MACE-MPA-0+D3(BJ) (machine-learned potential) gives Ba2SnTi3O9 [P4/mmm] a lowest optical phonon at the zone centre (negative if imaginary) of -176.1 cm⁻¹.

CHGNet 0.3.0 (machine-learned potential) predicts that zinc-blende indium phosphide [F-43m] (biaxially strained by +1.5% in the (001) plane) has a lowest optical phonon at the zone centre (negative if imaginary) of 188.3 cm⁻¹.

PW91 predicts that CdHgTe2 [P-4m2] has a lowest optical phonon at the zone centre (negative if imaginary) of 19.83 cm⁻¹.

Stillinger-Weber (force field) gives Hg4ZnS2Se3 [Imm2] a lowest optical phonon at the zone centre (negative if imaginary) of 43.58 cm⁻¹.

PBE predicts that TiW [Cmmm] ((010) biaxial strain, ε_∥ = +3%, ε_⊥ = 0) has a lowest optical phonon at the zone centre (negative if imaginary) of 133.4 cm⁻¹.

PBE gives Mo3Ni [Pm-3m] a lowest optical phonon at the zone centre (negative if imaginary) of 180.7 cm⁻¹.

PBE predicts that PbGe3O8 [Cmmm] has a lowest optical phonon at the zone centre (negative if imaginary) of 92.74 cm⁻¹.

optB88-vdW predicts that hexagonal diamond tin [P63/mmc] has a lowest optical phonon at the zone centre (negative if imaginary) of 19.37 cm⁻¹.

PBEsol gives GaAlP2 [P3m1] a lowest optical phonon at the zone centre (negative if imaginary) of 86.72 cm⁻¹ and a mean electronic relative permittivity of 9.464.

SevenNet-0 (machine-learned potential) gives Mn2FePd9 [P4/mmm] a lowest optical phonon at the zone centre (negative if imaginary) of -37.75 cm⁻¹.

MACE-MPA-0 (machine-learned potential) predicts that Pb2TiSnO6 [R3m] has a lowest optical phonon at the zone centre (negative if imaginary) of -99.14 cm⁻¹.

MACE-MPA-0 (machine-learned potential) gives Lu2GaAlO6 [R3] a lowest optical phonon at the zone centre (negative if imaginary) of 130.2 cm⁻¹.

SevenNet-l3i5 (machine-learned potential) predicts that SnSrTi2O6 [P4mm] has a lowest optical phonon at the zone centre (negative if imaginary) of -77.45 cm⁻¹.

r2SCAN gives cubic cadmium telluride [F-43m] (biaxially strained by +2% in the (111) plane) a lowest optical phonon at the zone centre (negative if imaginary) of 129.8 cm⁻¹.

LDA gives γ-TiAl [P4/mmm] a lowest optical phonon at the zone centre (negative if imaginary) of 271.6 cm⁻¹.

PET-OMAD-S (machine-learned potential) gives a sheet of SnPtSe4 a lowest optical phonon at the zone centre (negative if imaginary) of 73.13 cm⁻¹.

r2SCAN predicts that Hf2SnSiO8 [I-4m2] ((100) biaxial strain, ε_∥ = +4.5%, ε_⊥ = 0) has a lowest optical phonon at the zone centre (negative if imaginary) of -32.16 cm⁻¹, a mean electronic relative permittivity of 4.071 and a long-wavelength refractive index (mean over directions) of 2.018.

PET-OMat-S (machine-learned potential) predicts that Ti4ZnPbC2 [P-6m2] has a lowest optical phonon at the zone centre (negative if imaginary) of 59.08 cm⁻¹.

PET-OMat-S (machine-learned potential) predicts that Ru2IrNiSi8 [P2/m] has a lowest optical phonon at the zone centre (negative if imaginary) of 59.43 cm⁻¹.

PET-OMAD-S (machine-learned potential) gives W2MoSe9 [Cmmm] a lowest optical phonon at the zone centre (negative if imaginary) of -100.7 cm⁻¹.

CHGNet 0.3.0 (machine-learned potential) predicts that CoNiTe2 [P-3m1] has a lowest optical phonon at the zone centre (negative if imaginary) of -86.82 cm⁻¹.

PBEsol predicts that InAlO3 [R3c] has a lowest optical phonon at the zone centre (negative if imaginary) of 144.3 cm⁻¹.

GFN1-xTB (tight binding) gives SbGa2AlP4 [P-4m2] a lowest optical phonon at the zone centre (negative if imaginary) of -57.77 cm⁻¹.

CHGNet 0.3.0 (machine-learned potential) gives PtNiAl2 [P4/mmm] (+2.25% shear strain between [010] and [001]) a lowest optical phonon at the zone centre (negative if imaginary) of 86.80 cm⁻¹.